## dissociation of adsorbed N2H4 into 2 adsorbed NH2 on Mo(110) with 12.5 preadsorbed NH per nm², simulation cell of 1.12 nm² in the surface plane
harmonic transition-state theory on r2SCAN+rVV10//rev-vdW-DF2 results
remark: the same calculation in rev-vdW-DF2 missed its lab check on clean surfaces' barriers; the barrier may be too high, as the path starts above the reactants' lowest state
log10 of the forward rate constant in s⁻¹ at 200 °C: 0.3
log10 of the forward rate constant in s⁻¹ at 300 °C: 2.4
log10 of the forward rate constant in s⁻¹ at 400 °C: 3.9
log10 of the backward rate constant in site⁻¹ s⁻¹ at 300 °C and unit coverages: -19.1
log10 γ (reaction probability per gas-phase collision with the surface, no blocking by the layer, 300 °C): -7.1

## the reaction RuOF* → RuO* + F* on Ru(0001) precovered with 5.9 I per nm², 1.02 nm² cell
harmonic transition-state theory on optB88-vdW//rev-vdW-DF2 results
remark: the same calculation in rev-vdW-DF2 missed its lab check on clean surfaces' barriers; the barrier may be too low, as DFT didn't follow the whole path
log10 of the forward rate constant in s⁻¹ at 200 °C: 4.5
log10 of the forward rate constant in s⁻¹ at 300 °C: 5.8
log10 of the forward rate constant in s⁻¹ at 400 °C: 6.7
log10 of the backward rate constant in site⁻¹ s⁻¹ at 300 °C and unit coverages: 2.6